Calculated properties

MgBe5S2Te4 (#156) by DFT-r2SCAN => crystal density 4.163 g/cm³, mean NN distance 2.317 Å, unit-cell edge length a 3.907 Å, unit-cell parameter c 19.43 Å, mean Be-site bond distance (CN = 4) 2.361 Å
IrCu3 (I4/mmm) by DFT-r2SCAN => crystal density 12.95 g/cm³, mean NN distance 2.581 Å, unit-cell edge length a 3.686 Å, unit-cell parameter c 7.229 Å, mean Cu-site bond distance (CN = 12) 2.590 Å
HfTi3Sn2C6 (P3m1) by DFT-r2SCAN => crystal density 5.999 g/cm³, mean NN distance 2.073 Å, unit-cell edge length a 3.476 Å, unit-cell parameter c 16.70 Å, mean Sn-site bond distance (CN = 4) 2.164 Å
ordered Zr1.5Hf0.5Cu (#123) by DFT-r2SCAN => crystal density 8.405 g/cm³, mean NN distance 2.884 Å, unit-cell edge length a 3.191 Å, unit-cell parameter c 11.24 Å, d_avg (Zr site to first-shell neighbours) 3.026 Å